- α-cristobalite SiO2(101) with a single-silanol surface concentration of 4.9 × 10¹⁴ cm⁻², reaction O-ZnMe* + NH3 → O-Zn(NH2)* + CH4 (co-reactant's ligand exchange; following O-H* + ZnMe2 → O-ZnMe* + CH4; the grafted Zn is bonded to one O of the surface), slab area 1.63 nm² per cell: transition-state theory on HSE06-D3(BJ)//r2SCAN+rVV10 with a CCSD(T) cluster correction (remark: r2SCAN+rVV10 missed its lab check on barriers) log10 of the first-order rate constant in s⁻¹ for barrier crossing from the adsorbed state at 400 °C 4.3
- Ge(111), with one H on each top Ge atom, etch step (*Ge)GeH3 + HF(g) + H2O(g) → *GeH + GeH3F(g) + H2O(g) (HF breaking the last Ge-Ge back bond, with H2O as the proton's relay), 1.25 nm² cell: transition-state theory on rev-vdW-DF2//r2SCAN+rVV10 (remark: r2SCAN+rVV10 missed its lab check on barriers) base-10 logarithm of the first-order rate constant in s⁻¹ for reaction of the adsorbed reactant at 25 °C -13.1, base-10 logarithm of the first-order rate constant in s⁻¹ for reaction of the adsorbed reactant at 250 °C -3.2, base-10 logarithm of the first-order rate constant in s⁻¹ for reaction of the adsorbed reactant at 600 °C 1.9
- otherwise clean Si(001)-2×1 with its in-plane lattice constant strained by +1.5%, reaction SiH2Cl* → SiHCl* + H* (decomposition of an adsorbed fragment; the group's H moves to a surface Si atom that is two bonds from its site) at the two atoms of one dimer (Si-SiH2Cl and Si-Cl), periodic surface cell, 2.44 nm²: transition-state theory on r2SCAN+rVV10 (remark: this method missed its lab check on barriers; a bare dimer is flat rather than buckled in some state; a spin crossing wasn't calculated; on this stretched face a flat dimer may be lower; the reference surface relaxed to a lower form) base-10 logarithm of the barrier-crossing rate constant in s⁻¹ at 400 °C 6.8, base-10 logarithm of the barrier-crossing rate constant in s⁻¹ at 600 °C 8.2, base-10 logarithm of the barrier-crossing rate constant in s⁻¹ at 800 °C 9.2, base-10 logarithm of the barrier-crossing rate constant in s⁻¹ at 1000 °C 9.8